Computed values

Formula, Symmetry, Method, Density [g/cm^3], E_hull (compound itself excluded from the hull) [meV atom⁻¹], Electronic density of states at the Fermi level N(EF) [per eV per atom]
Ac2CoN2, I4/mmm, GGA-PBEsol, 9.78, -17, 0.54